DFT results

With r²SCAN+U, we obtain for Li$_2$MnHfO$_4$ (P4$_1$, tetragonal) a magnetic moment per atom of 0.00 Bohr magnetons per atom.

Calculations on M-yttrium niobate with DFT-r2SCAN yield a G-modulus of 63 GPa and an elastic modulus (E) of 167 GPa.

With DFT-HSE06, we obtain for Mg$_6$VMn$_3$Fe$_5$H$_{30}$ (P1, triclinic) a theoretical E$_g$ of 2.34 eV.

Calculations on pyrochlore Bi$_2$Rh$_2$O$_7$ with SCAN yield a formation energy from the elements of -1.10 eV/atom.

With DFT-r2SCAN, we obtain for W$_5$ReSi$_{12}$ (001) (Cmme, orthorhombic) (remark: on (001), nearest to Re) a ΔE‡_diss from H$_2$(g) (r²SCAN) of 0.08 eV.

With DFT-r2SCAN, we obtain for the (111) surface of HoGa3 (Pm-3m) an E$_{surf}$ of 0.95 J/m^2.

With DFT-r2SCAN, we obtain for Hf$_8$Cu$_5$Pb$_2$ (I4/mmm, tetragonal) (remark: the magnetic order is undecided) a magnetic moment per atom of 0.05 Bohr magnetons per atom.

Calculations on Ga$_4$BN$_5$ (101) (P$\bar{4}$m2, tetragonal) with DFT-r2SCAN (remark: may be polar) yield an E$_{surf}$ of 2.23 J/m^2.